Simulation summary

r²SCAN+rVV10 gives Ca₄MgSe₅ (R3̄m, rhombohedral) (temp. 300 K) a κL of 6.6 W/(m K), a lattice thermal conductivity without isotope scattering of 6.9 W/(m K), a phonon thermal conductivity κph in grains of size 100 nm of 4.9 W/(m K), a phononic thermal diffusivity of 4.1 mm²/s, a ρc_v of 1.60 MJ/(m³ K) and a heat-capacity-weighted anharmonic phonon linewidth as a percentage of frequency of 1.5.
DFT-r2SCAN predicts that La₃(TeO₆)(BO₃) (P6₃, hexagonal) (temp. 600 K) has a κL of 1.5 W/(m K), a lattice thermal conductivity without isotope scattering of 1.6 W/(m K), a phonon thermal conductivity κph in grains of size 100 nm of 1.3 W/(m K), a phononic thermal diffusivity of 0.57 mm²/s, a ρc_v of 2.68 MJ/(m³ K) and a heat-capacity-weighted anharmonic phonon linewidth as a percentage of frequency of 4.3.
DFT-r2SCAN predicts that ZnIrAsO₆ (P3̄1c, trigonal) (temp. 300 K) has a κL of 7.0 W/(m K), a lattice thermal conductivity without isotope scattering of 7.0 W/(m K), a phonon thermal conductivity κph in grains of size 100 nm of 4.7 W/(m K), a phononic thermal diffusivity of 2.4 mm²/s, a ρc_v of 2.90 MJ/(m³ K) and a heat-capacity-weighted anharmonic phonon linewidth as a percentage of frequency of 1.9.
r²SCAN+rVV10 predicts that BaHI (P4/nmm, tetragonal) (temp. 300 K) has a κL of 2.2 W/(m K), a lattice thermal conductivity without isotope scattering of 2.2 W/(m K), a phonon thermal conductivity κph in grains of size 100 nm of 1.8 W/(m K), a phononic thermal diffusivity of 1.9 mm²/s, a ρc_v of 1.14 MJ/(m³ K) and a heat-capacity-weighted anharmonic phonon linewidth as a percentage of frequency of 2.8.